First-principles data

Compound & Theory & Remark & Shortest Al–Ru bond length between adsorbate and surface [Å] & Shortest Al(adsorbate)–Al(surface) bond length [Å] & Shortest C–Ru bond length between adsorbate and surface [Å] & Shortest N–Ru bond length between adsorbate and surface [Å] & Longest intra-adsorbate C-C bond length [Å] & Intramolecular Al–C bond length of the adsorbed species [Å] \\
\hline
Al(N(CH3)2)(EtCp) adsorbed on Al/Ru-terminated RuAl(110) & rev-vdW-DF2 & an adsorbate's ring lies on the surface, and has nearly left its metal; some starts fell apart, so it may be short-lived & 2.46 & 2.58 & 2.23 & 2.30 & 1.53 & 2.07 \\